(Si2O)≡Si• + S near the interface of HfO2/SiO2 on Si(001), at a depth of 0.5 Å in Si, measured from interface 4 between its lower (001) face and SiO2 | hybrid DFT (HSE06) (remark: one site in one model; the site was built around H, so may be tight; a lower structure may be missing; its depth differs with its charge; not checked against measurements) | binding energy (positive if bound) relative to a free S atom (charge -1 before and after): 4.64 eV | binding energy (positive if bound) relative to a free S atom (Fermi level at mid-gap of Si): 4.11 eV | binding energy (positive if bound) relative to a free S atom (Fermi level at the CBM of Si): 4.64 eV
V_O with added S near the a-HfO2/a-In2O3 interface, 5.4 Å from interface 1 on the amorphous HfO2 side | HISS (remark: one site in one model; a nearby site is lower; a lower state of another sort isn't counted; a lower structure may be missing; the defect moves or rebonds away from this site; includes a wider rearrangement of the stack; an unsure charge correction; its depth differs with its charge; not checked against measurements) | binding energy (positive if bound) relative to a free S atom (Fermi level at the VBM of amorphous In2O3): 14.24 eV | binding energy (positive if bound) relative to a free S atom (Fermi level at mid-gap of amorphous In2O3): 8.32 eV
V_O with added S near the a-La2O3/a-SiO2 interface, 1.8 Å from interface 1 on the amorphous La2O3 side | hybrid DFT (HSE06) (remark: one site in one model; the defect moves or rebonds away from this site; a lower structure may be missing; the passivant doesn't stay bonded at the defect; includes a wider rearrangement of the stack; an unsure charge correction; its depth differs with its charge; not checked against measurements) | binding energy (positive if bound) relative to a free S atom (Fermi level at the VBM of amorphous La2O3): 13.49 eV | binding energy (positive if bound) relative to a free S atom (Fermi level at mid-gap of amorphous La2O3): 4.05 eV
an O vacancy with added S near the interface of SiO2 on the polar faces of 4H-SiC, 0.7 Å into the amorphous SiO2 from interface 2, the C face, (000-1), of 4H-SiC against SiO2 | DFT (r2SCAN) (remark: one site in one model; the defect moves or rebonds away from this site; not checked against measurements) | binding energy (positive if bound) relative to a free S atom (charge -2 before and after): 2.73 eV
an O vacancy with added S near the interface of amorphous Al2O3 on amorphous InGaZnO4, 0.4 Å into the amorphous Al2O3 from interface 2 | hybrid DFT (HSE06) (remark: one site in one model; includes a wider rearrangement of the stack; a lower state of another sort isn't counted; an unsure charge correction; a lower structure may be missing; not checked against measurements) | binding energy (positive if bound) relative to a free S atom (Fermi level at the CBM of amorphous InGaZnO4): 2.65 eV
a Si dangling bond (backed by three Si) with added S near the interface of SiO2 on Si0.75Ge0.25(001) strained to Si, 0.8 Å into the Si0.75Ge0.25 from interface 2 | hybrid DFT (HSE06) (remark: one site in one model; the site was built around H, so may be tight; a lower structure may be missing; the passivant also bonds to other atoms; its depth differs with its charge; not checked against measurements) | binding energy (positive if bound) relative to a free S atom (charge -1 before and after): 3.20 eV
Si dangling bond (backed by two N and one O) with added S near the interface of SiO2 on Si3N4, 0.7 Å from interface 2 on the amorphous Si3N4 side | HISS (remark: one site in one model; the site was built around H, so may be tight; a lower structure may be missing; not checked against measurements) | binding energy (positive if bound) relative to a free S atom (charge 0 before and after): 3.12 eV | binding energy (positive if bound) relative to a free S atom (charge -1 before and after): 3.78 eV | binding energy (positive if bound) relative to a free S atom (Fermi level at mid-gap of amorphous Si3N4): 3.39 eV | binding energy (positive if bound) relative to a free S atom (Fermi level at the CBM of amorphous Si3N4): 3.78 eV
Si dangling bond (backed by two O and one Si) with added S near the interface of SiO2 on Si(001) (model 2), 0.9 Å from interface 1 on the amorphous SiO2 side | hybrid DFT (HSE06) (remark: one site in one model; a nearby site is lower; a lower state of another sort isn't counted; the site was built around H, so may be tight; a lower structure may be missing; the passivant also bonds to other atoms; includes a wider rearrangement of the stack; its rebonding leaves an atom further out short of a bond; not checked against measurements) | binding energy (positive if bound) relative to a free S atom (charge 0 before and after): 3.84 eV